First-principles data

Within LAK on r²SCAN geometries, an O atom (bonded to 3 In and 1 Ga; 3.82 Å from the defect) at an O vacancy holding one H (charge +1; as H on metal; the missing O was bonded to 3 In and 1 Ga; nearest metals Ga at 1.9 Å, In at 2.5 Å, In at 2.5 Å, In at 2.6 Å and Ga at 3.3 Å) in low-density a-InGaZnO₄ (ρ = 5.53 g/cm³) (remark: such values missed their lab check; a learned potential made the glass) is found to have a quadrupole coupling C_Q of ¹⁷O of -2.03 MHz. Within HSE06-D3(BJ)//r²SCAN+rVV10, the etch step (*O)SiF3 + HF(g) + HF(g) → *OH + HF(g) + SiF4(g) (HF breaking the last Si-O back bond, with a second HF as the proton's relay; once the site has reacted with 1 HF) on a-SiO₂ with F at an areal density of 4.1 × 10¹⁴ cm⁻² (at the Si that starts bonded to F at 1.56, F at 1.57, F at 1.57 and O at 1.61 Å, whose 1.61 Å bond breaks, 1.45 nm² cell) (remark: r2SCAN+rVV10 missed its lab check on barriers; one patch of a glass that a learned potential made; one site of one small amorphous model; the surface is metastable, as it has a lower form) is found to have an activation barrier (from the adsorbed state) of 0.82 eV, a transition-state energy (relative to the separated reactants) of 0.21 eV, a reverse barrier (from the adsorbed products) of 1.04 eV and an overall barrier (largest rise from any state to a later one, desorption included) of 0.82 eV.